{"formula": "monoclinic hafnium oxide", "case": "N_O-H_i pair, O sublattice position coordinated by 3 Hf atoms, mean separation 2.08 Å, total spin magnetization 1 μB (charge state +1), 0 μB (charge state 0)", "xc": "hybrid DFT (HSE06)", "remark": "one charge is never the lowest (negative U)", "configuration coordinate displacement ΔQ for the +1/0 transition [amu^½ Å]": 2.84, "largest atomic displacement between the +1 and 0 charge states [Å]": 0.24}
{"formula": "methylated silica glass (SiCOH) with three Si atoms per methyl group (simulation cell Si30C10O55H30)", "case": "reaction Si-O + H2O → Si-OH + H-O of one molecule with one Si-O bond, final state, one site selected for a low TS, site geometry: d(Si–O) = 1.64 Å, ∠Si–O–Si = 124°, neighbors: 3 O + 1 C (attacked Si), 2 Si (leaving O)", "xc": "r²SCAN+rVV10", "remark": "the glass is a bond-switching model", "QTAIM charge of the attacked Si center [e]": 3.14, "Bader charge q(O) of the leaving atom [e]": -1.48, "Bader charge of the molecule-derived O [e]": -1.48, "net atomic charge of the transferred H from Bader analysis [e]": 0.66}
{"formula": "Pca2₁ HfO2 with 25% Sn on the cation sites", "case": "fully relaxed Hf24Sn8O64 supercell, one special quasi-random structure", "xc": "r²SCAN+rVV10", "average Bader charge of Sn [e]": 2.60, "average Bader charge of Hf [e]": 2.73, "average Bader charge of O [e]": -1.35}
{"formula": "GaN (gallium nitride)", "case": "Bi_Ga, neutral defects, 1 × 10²⁰ cm⁻³, directionally averaged", "xc": "PBEsol (partly with r²SCAN force constants) + T-matrix and Boltzmann transport", "remark": "the same calculation in r2SCAN missed its lab check", "κ_lat(200 K) [W/(m K)]": 99.4, "κ_lat(400 K) [W/(m K)]": 64.5, "κ_lat(600 K) [W/(m K)]": 48.9}